When the reaction O-Zr(C5H5)(OH)2* + H2O → O-Zr(OH)3* + CpH (co-reactant's ligand exchange; following O-H* + ZrCp(NMe2)3 → O-Zr(C5H5)(NMe2)2* + HNMe2 and then O-Zr(C5H5)(NMe2)2* + H2O → O-Zr(C5H5)(NMe2)(OH)* + HNMe2 and then O-Zr(C5H5)(NMe2)(OH)* + H2O → O-Zr(C5H5)(OH)2* + HNMe2; the grafted Zr is bonded to one O of the surface) on α-cristobalite SiO2(101) with 4.9 single silanols per nm² (1.63 nm² cell) is calculated with transition-state theory on rev-vdW-DF2//r2SCAN+rVV10 (remark: r2SCAN+rVV10 missed its lab check on barriers; a higher saddle may lie on the way; a lower path may exist), the log10(k/s⁻¹) from the adsorbed state at 300 °C is 5.8 and the log10(k/s⁻¹) from the adsorbed state at 400 °C is 6.9.
We ran transition-state theory on HSE06-D3(BJ)//r2SCAN+rVV10 on the reaction F* + H* → HF(g) (recombinative desorption) at facing atoms of two dimer rows (Ge-F and Ge-H) on otherwise unpassivated Ge(001)-(2×1) (surface supercell of 2.56 nm²) (remark: r2SCAN+rVV10 missed its lab check on barriers) and found that its log10 k (k in s⁻¹) at 300 °C is -2.0, its log10 k (k in s⁻¹) at 400 °C is 0.3 and its log10 k (k in s⁻¹) at 500 °C is 2.0.
When the reaction SiH2Cl2(g) → SiHCl2* + H* (dissociative adsorption) at neighbouring atoms of two dimers in one row (bare Si and bare Si) on clean Si(001)-2x1 (surface supercell of 2.36 nm²) is calculated with transition-state theory on rev-vdW-DF2//r2SCAN+rVV10 (remark: r2SCAN+rVV10 missed its lab check on barriers; the path was followed in a higher electronic state), the log10(k/s⁻¹) from the adsorbed state at 400 °C is 9.4 and the log10(k/s⁻¹) from the adsorbed state at 600 °C is 10.0.
We ran transition-state theory on rev-vdW-DF2//r2SCAN+rVV10 on the reaction SiH2Cl* → SiH2* + Cl* (decomposition of an adsorbed fragment; the group's Cl moves to a surface Si atom that is three or more bonds from its site, and its Si atom bonds to a surface Si atom that is two bonds from its site) at the two atoms of one dimer (Si-SiH2Cl and Si-Cl) on otherwise clean Si(001)-2×1 with one Ge atom substituted at the nearest equivalent top-layer site that is not bonded to the site (surface supercell of 2.36 nm²) (remark: r2SCAN+rVV10 missed its lab check on barriers; a state with two lone dangling bonds may have a lower, spin-polarized form; the reference surface relaxed to a lower form) and found that its log10 k (k in s⁻¹) at 400 °C is 8.4, its log10 k (k in s⁻¹) at 600 °C is 9.2, its log10 k (k in s⁻¹) at 800 °C is 9.7 and its log10 k (k in s⁻¹) at 1000 °C is 10.1.